DFT results

monoclinic tungsten molybdenum silicide (W₉Mo₂Si₁₆) (#5), intermediate pair / hybrid DFT (HSE06) / calculated ε(lowest unoccupied) − ε(highest occupied) 0.000 eV
trigonal GaAlSeS (#164), neutral v_Ga defect, 32 atoms per supercell / HSE06+D3(BJ) / calculated ε(lowest unoccupied) − ε(highest occupied) 0.000 eV
epsilon-indium monoselenide (#187), Ir_In defect (site 2 of 2), substituted fraction x = 1/16 / HSE06+D3(BJ) / calculated ε(lowest unoccupied) − ε(highest occupied) 0.000 eV
monoclinic CdIn₄Sb₄S (#8) / DFT (PBEsol) / calculated ε(lowest unoccupied) − ε(highest occupied) 0.000 eV
orthorhombic lead tin sulfide (Pb₃SnS₄) (#25), neutral Snᵢ defect, 32 atoms per supercell / vdW-DF-cx / calculated ε(lowest unoccupied) − ε(highest occupied) 0.000 eV
orthorhombic hafnium pentatelluride (#63), Sn_Hf defect, substituted fraction x = 1/6 / hybrid DFT (HSE06) / calculated ε(lowest unoccupied) − ε(highest occupied) 0.000 eV
trigonal Pb₅SnS₅Te (#156), neutral Liᵢ defect, 36 atoms per supercell / r²SCAN+rVV10+SOC / calculated ε(lowest unoccupied) − ε(highest occupied) 0.000 eV
trigonal Cd₃ZnS₂Te₂ (#156), neutral v_Zn defect, 32 atoms per supercell / r²SCAN+rVV10 / calculated ε(lowest unoccupied) − ε(highest occupied) 0.000 eV
PbVAsO6 (P312), neutral Li interstitial, 27-atom cell / hybrid DFT (HSE06) / calculated ε(lowest unoccupied) − ε(highest occupied) 0.076 eV / net spin magnetization integrated over the cell 1 μB / maximum spin magnetic moment on a single atom 0.385 μB
monoclinic Ga₇P₄As₂Sb (#8), neutral v_P defect (site 2 of 4), 42 atoms per supercell / DFT (r2SCAN) / calculated ε(lowest unoccupied) − ε(highest occupied) 0.000 eV
tetragonal copper manganese tungsten selenide (Cu₆MnWSe₈) (#115), As_Se defect (next to 3 Cu and 1 Mn), substituted fraction x = 1/16 / DFT (r2SCAN) / calculated ε(lowest unoccupied) − ε(highest occupied) 0.000 eV
galena (lead sulfide) (#225) / r²SCAN+rVV10+SOC / calculated ε(lowest unoccupied) − ε(highest occupied) 0.075 eV
cubic scandium rhodium carbide (ScRh₃C) (#221), neutral Bᵢ defect, 35 atoms per supercell / hybrid DFT (HSE06) / calculated ε(lowest unoccupied) − ε(highest occupied) 0.000 eV
rhombohedral CuGaSi₂O₆ (#146) / hybrid DFT (HSE06) / calculated ε(lowest unoccupied) − ε(highest occupied) 2.432 eV
rhombohedral perovskite lanthanum gallate, vanadium incorporated on the Ga sublattice, substituted fraction x = 1/8 / hybrid DFT (HSE06) / calculated ε(lowest unoccupied) − ε(highest occupied) 3.083 eV / net spin magnetization integrated over the cell 2 μB / maximum spin magnetic moment on a single atom 1.816 μB
tetragonal In₄PAs₂Sb (#115), C_P defect, substituted fraction x = 1/4 / PBEsol+D3(BJ) / calculated ε(lowest unoccupied) − ε(highest occupied) 0.000 eV
Cs3IrO4 (I4/mmm), N substituting for O, 1 in 16 / DFT (PBEsol) / calculated ε(lowest unoccupied) − ε(highest occupied) 0.115 eV
monoclinic In₆AlP₂As₅ (#8), neutral Al_P defect (next to 4 In), 42 atoms per supercell / PBEsol+D3 (remark: doubtful: the moment doesn't fit the electron count, so bands are partly filled on this k-mesh) / calculated ε(lowest unoccupied) − ε(highest occupied) 0.000 eV
Y2Sc3InN6 (Pm), neutral Sc vacancy (site 1 of 3), 24-atom cell / hybrid DFT (HSE06) / calculated ε(lowest unoccupied) − ε(highest occupied) 0.000 eV
monoclinic Sn₂Ge₃Si₇ (#6), neutral v_Si defect (site 4 of 7), 24 atoms per supercell / DFT (PBEsol) / calculated ε(lowest unoccupied) − ε(highest occupied) 0.000 eV
Nb2AsP (C2) / DFT (r2SCAN) / calculated ε(lowest unoccupied) − ε(highest occupied) 0.000 eV
tetragonal iron titanium silicide (Fe₄TiSi₃) (#123), Sn_Si defect (site 1 of 3), substituted fraction x = 1/12 / r²SCAN+rVV10 / calculated ε(lowest unoccupied) − ε(highest occupied) 0.160 eV
SnGe (P-6m2), neutral Ge-on-Sn antisite (site 1 of 3), 36-atom cell / hybrid DFT (HSE06) / calculated ε(lowest unoccupied) − ε(highest occupied) 0.000 eV
rhombohedral indium gallium nitride (In₆GaN₇) (#148), O_N defect (next to 6 In), 14.3% O substitution / r²SCAN+D3(BJ)-ATM / calculated ε(lowest unoccupied) − ε(highest occupied) 0.000 eV